We ran PET-OMat-S (machine-learned potential) on monoclinic Co2Pt2NiAl [C2/m, no. 12] (ε_[001] = -1.5%, uniaxial) and found that its energy difference ΔE with respect to the unstrained lattice is 1.973 meV atom⁻¹ and its σ_uniaxial (tensile > 0) is -3.348 GPa.
When trigonal V2IrNi2Si4 [P3m1, no. 156] (ε_[0001] = -2%, uniaxial) is calculated with SevenNet-l3i5 (machine-learned potential), the energy difference ΔE with respect to the unstrained lattice is 1.518 meV atom⁻¹ and the σ_uniaxial (tensile > 0) is -1.749 GPa.